[HSE06] Nb₄Ru₅Zn (P4/mmm), (110)-oriented surface, 6.7 Å thick film: DOS within ~0.2 eV of E_F = 0.521 states/eV per atom
[HSE06] Mo₂CSi (P6̄m2), (112̄0)-oriented surface, 8.9 Å thick film: DOS within ~0.2 eV of E_F = 0.338 states/eV per atom
[HSE06] Ti3Nb2Al2 (R-3m), (0001) surface, 6.7 Å film: DOS within ~0.2 eV of E_F = 0.772 states/eV per atom
[HSE06] Hf₂RuZn (P4/mmm), (110)-oriented surface, 11.4 Å thick film: DOS within ~0.2 eV of E_F = 0.380 states/eV per atom
[HSE06] TiCoGeSi (Pmn2₁): DOS within ~0.2 eV of E_F = 0.309 states/eV per atom
[HSE06] V₂Pd₅ (C2/c), (001)-oriented surface, 7.0 Å thick film: DOS within ~0.2 eV of E_F = 0.352 states/eV per atom, spin polarization near the Fermi level = 0.34 %, maximum site-projected spin moment = 1.881 μB
[r2SCAN] gadolinium ditelluride (P4/nmm), (100)-oriented surface, 6.6 Å thick film (remark: doubtful): DOS within ~0.2 eV of E_F = 0.516 states/eV per atom
[optB88-vdW] NbSn₃S₈ (C2/m), 2D sheet, 2 monolayers (remark: doubtful: the cells may differ in a second way, such as a distortion that only some of them made, so their differences needn't come from the stated change): DOS within ~0.2 eV of E_F = 0.184 states/eV per atom
[WC] Zr₄PtSi (P4/mcc), (101)-oriented surface, 6.2 Å thick film: DOS within ~0.2 eV of E_F = 1.172 states/eV per atom
[LDA] titanium monotelluride (P4/nmm), 2D sheet, 3 monolayers: DOS within ~0.2 eV of E_F = 0.859 states/eV per atom
[r2SCAN] NbV₂ (P6₃/mmc), (101̄0)-oriented surface, 13.1 Å thick film: DOS within ~0.2 eV of E_F = 1.012 states/eV per atom
[HSE06] LaPt₂Ge (Pnma), (100)-oriented surface, 11.4 Å thick film: DOS within ~0.2 eV of E_F = 0.455 states/eV per atom
[r2SCAN] Hf₂TaAu (P4/mmm), (110)-oriented surface, 9.5 Å thick film: DOS within ~0.2 eV of E_F = 0.642 states/eV per atom
[LDA] MoCrC (P3m1), (112̄0)-oriented surface, 7.3 Å thick film: DOS within ~0.2 eV of E_F = 0.945 states/eV per atom
[HSE12] YIr₂B₂ (Fddd), (010)-oriented surface, 9.2 Å thick film: DOS within ~0.2 eV of E_F = 0.219 states/eV per atom
[r2SCAN] Zr₂Ge (I4/mcm): DOS within ~0.2 eV of E_F = 0.454 states/eV per atom
[LDA] Ti₃MoRh₂ (P4/mmm), (110)-oriented surface, 8.8 Å thick film: DOS within ~0.2 eV of E_F = 0.928 states/eV per atom
[r²SCAN-L] BaPtGa₃ (I4mm), (100)-oriented surface, 13.4 Å thick film: DOS within ~0.2 eV of E_F = 0.590 states/eV per atom
[r2SCAN] MnRhP (Pnma), (001)-oriented surface, 3.5 Å thick film: DOS within ~0.2 eV of E_F = 0.347 states/eV per atom, spin polarization near the Fermi level = -5.61 %, maximum site-projected spin moment = 4.236 μB
[HSE12s+SOC] PtAg₃ (I4/mmm), (100)-oriented surface, 8.1 Å thick film: DOS within ~0.2 eV of E_F = 0.246 states/eV per atom
[PBEsol] Y6GaSn2 (P-62m): DOS within ~0.2 eV of E_F = 1.671 states/eV per atom, VRH shear modulus G = 30.50 GPa, E_Hill = 78.45 GPa, elastic modulus C11 = 106.6 GPa, elastic modulus C12 = 45.77 GPa, elastic modulus C13 = 43.68 GPa
[r²SCAN+rVV10] Ba₂IrNiZn₆ (R3̄m), (112̄0)-oriented surface, 13.2 Å thick film: DOS within ~0.2 eV of E_F = 0.401 states/eV per atom
[LDA] Mg4IrCu2 (R-3m): DOS within ~0.2 eV of E_F = 0.433 states/eV per atom
[PBEsol] NaCu4S4 (P-3m1): DOS within ~0.2 eV of E_F = 0.252 states/eV per atom